PbOsPAs (P3m1) by PBE → energy of formation 0.24 eV per atom
CaLaAl₈ (Cmmm) by PBE → energy of formation -0.27 eV per atom